{"compound": "Ag3Sn", "space_group": "Pmmn", "method": "DFT-PBE", "mean density of states in a window of roughly ±0.2 eV centred on E_F [states/eV per atom]": 0.276}
{"compound": "HfSn2 intermetallic", "system": "thin (0001)-oriented layer, with a thickness of about 13 Å", "method": "DFT-PBEsol", "mean density of states in a window of roughly ±0.2 eV centred on E_F [states/eV per atom]": 0.566}
{"compound": "tetragonal NbCo2Al intermetallic", "space_group": "P4/mmm, tetragonal", "method": "DFT-PBEsol", "mean density of states in a window of roughly ±0.2 eV centred on E_F [states/eV per atom]": 0.736, "mean Fermi speed [10⁵ m/s]": 3.840}
{"compound": "orthorhombic ordered W0.5Mo0.5Si2", "space_group": "Cmmm, orthorhombic", "system": "(010)-oriented surface, 15.7 Å thin film", "method": "DFT-PBE", "mean density of states in a window of roughly ±0.2 eV centred on E_F [states/eV per atom]": 0.327}
{"compound": "elemental chromium", "system": "thin (001)-oriented layer, with a thickness of about 10 Å", "method": "WC", "remark": "doubtful", "mean density of states in a window of roughly ±0.2 eV centred on E_F [states/eV per atom]": 1.240}
{"compound": "tetragonal strontium copper antimonide SrCu2Sb2", "space_group": "P4/nmm, tetragonal", "system": "(110)-oriented surface, 9.0 Å thin film", "method": "DFT-PBEsol", "mean density of states in a window of roughly ±0.2 eV centred on E_F [states/eV per atom]": 0.413}
{"compound": "PbSi2Ge3", "space_group": "I-4m2", "system": "(100) surface, 4.1 Å film", "method": "DFT (LDA)", "mean density of states in a window of roughly ±0.2 eV centred on E_F [states/eV per atom]": 0.574}
{"compound": "trigonal Ge2P2Te", "space_group": "P-3m1, trigonal", "method": "PBE+D3(BJ)", "mean density of states in a window of roughly ±0.2 eV centred on E_F [states/eV per atom]": 0.427}
{"compound": "tetragonal titanium iridium oxide TiIrO4", "space_group": "I-4m2, tetragonal", "method": "DFT-PBE", "mean density of states in a window of roughly ±0.2 eV centred on E_F [states/eV per atom]": 0.596}
{"compound": "orthorhombic hafnium zirconium carbide Hf2ZrC3", "space_group": "Immm, orthorhombic", "system": "(010)-oriented surface, 4.6 Å thin film", "method": "DFT-PBEsol", "remark": "doubtful", "mean density of states in a window of roughly ±0.2 eV centred on E_F [states/eV per atom]": 0.119}
{"compound": "half-Heusler MnPtSb", "system": "(110)-oriented surface, 6.6 Å thin film", "method": "DFT-PBE", "remark": "doubtful", "mean density of states in a window of roughly ±0.2 eV centred on E_F [states/eV per atom]": 0.345, "spin polarization P close to the Fermi level [%]": 40.41}
{"compound": "orthorhombic ordered TaW0.5Mo0.5", "space_group": "Immm, orthorhombic", "system": "(010)-oriented surface, 9.2 Å thin film", "method": "DFT-r2SCAN", "mean density of states in a window of roughly ±0.2 eV centred on E_F [states/eV per atom]": 0.689}
{"compound": "orthorhombic chromium monoarsenide", "system": "(100)-oriented surface, 5.6 Å thin film", "method": "DFT-r2SCAN", "remark": "doubtful: the cells may differ in a second way, such as a distortion that only some of them made, so their differences needn't come from the stated change", "mean density of states in a window of roughly ±0.2 eV centred on E_F [states/eV per atom]": 0.488, "spin polarization P close to the Fermi level [%]": 95.37, "largest local magnetic moment (spin contribution) [μB]": 3.377}
{"compound": "MoSiC2", "space_group": "P63mc", "system": "(11-20) surface, 6.2 Å film", "method": "DFT-PBE", "mean density of states in a window of roughly ±0.2 eV centred on E_F [states/eV per atom]": 0.425}
{"compound": "Pt2Si3", "space_group": "P63/mmc", "system": "(0001) surface, 12.1 Å film", "method": "rSCAN", "mean density of states in a window of roughly ±0.2 eV centred on E_F [states/eV per atom]": 0.287}
{"compound": "hexagonal germanium", "space_group": "P63/mmc, hexagonal", "system": "(0001)-oriented surface, 5.0 Å thin film", "method": "DFT-PBEsol", "mean density of states in a window of roughly ±0.2 eV centred on E_F [states/eV per atom]": 0.318}